formula, case, method, transition-state Bader charge of the reacting Ti atom [e], transition-state Bader charge of the reacting Mo atom [e], transition-state Bader charge of the reacting Cl atom [e]
bare TiN(100), "reaction MoCl5 → MoCl4* + Cl* at a full inhibitor layer of benzotriazole (bound by benzotriazole → C6H4N3* + ½ H2; 5.0 per nm²), less one molecule per cell,, 1.78 nm² cell", r2SCAN+rVV10, 1.91, 1.63, -0.65